DFT results

With r²SCAN, we obtain for an O atom (bonded to 1 In, 1 Ga and 1 Zn; 3.34 Å from the defect) at interstitial H (charge +1; as a hydroxyl; nearest metals Ga at 2.3 Å, Ga at 2.6 Å, In at 2.8 Å, In at 3.1 Å and In at 3.1 Å) in InGaZnO4 (amorphous, quench rate = 3 K/ps) (remark: such values missed their lab check; a learned potential made the glass) a quadrupole coupling C_Q of ¹⁷O of 5.57 MHz and a field-gradient asymmetry η of 0.17.